Compound; Space group; Functional; Number of electrons in occupied 4p states per Ge atom; Occupied Ge 4p band center relative to the Fermi level [eV]
Sc2Pd3Ge2; C2/m; r2SCAN meta-GGA; 3.1; -3.48